First-principles data

Calculations on the etch step (*O)2SiF2 + HF(g) + H2O(g) → (*O)SiF3 + *OH + H2O(g) (HF breaking the Si-O back bond, with H2O as the proton's relay) on hydroxylated (0001) surface of α-quartz SiO2 with 9.7 geminal silanol groups nm⁻² (surface unit cell of 1.44 nm²) with r2SCAN+rVV10 (remark: not checked against measurements) yield a coadsorption energy of the two molecules before reaction (negative = bound) of -1.36 eV, a reaction energy from the separated reactants to the separated products of -0.09 eV, a ΔE_rxn (separated reactants → separated products, most favourable site found) of -0.45 eV and an energy of reaction from the isolated reactants to the adsorbed products, without desorption of -0.76 eV.